formula; symmetry; case; measured; method; remark; E_vac − E_F [eV]
WPb2 (0001); P6_222; 12.7 Å slab; -; r2SCAN; -; 4.17
H4FeO2Cl2; C2/m; (110) surface, 17.3 Å film; -; r2SCAN; doubtful: the cell isn't fully relaxed; 4.26
Mo; Im-3m; (001) surface, 15.8 Å film; work function 4.53 eV (bcc, single crystal, (001) face); optB88-vdW; -; 4.10
Fe2S3 (0001); R-3c; 4.7 Å slab; -; PBE; doubtful; 5.54
NiFe; -; (110) slab, thickness ≈ 9 Å, indexed as {100} in the underlying cubic cell, Mn substituted for the outermost Fe; -; PBEsol; -; 4.46
NbTiO4; I-4m2; (100) surface, 3.9 Å film; -; PBE; -; 3.79
ScSbSe2Te; R3m; two-dimensional structure, 3L; -; PBE+D3(BJ); doubtful; 3.76
MnAlGe; -; (001) slab, around 12 Å in thickness; -; PBE; -; 4.59